First-principles data

With r2SCAN+rVV10 shifted to the HSE06 gap, we obtain for C12H23NO6 (No. 1) a refractive index at long wavelengths of 1.55, an electronic permittivity of 2.40, a refractive index at 589 nm of 1.56, a birefringence at long wavelengths of 0.069, a birefringence at 589 nm of 0.073 and a Abbe number of 66. With r2SCAN shifted to the HSE06 gap, we obtain for GdYCu2O2Se2 (P4mm) a refractive index at long wavelengths of 2.60, an electronic permittivity of 6.78, a refractive index at 589 nm of 2.80, a birefringence at long wavelengths of 0.085, a birefringence at 589 nm of 0.138 and an onset of direct absorption at 1 per μm of 2.49 eV.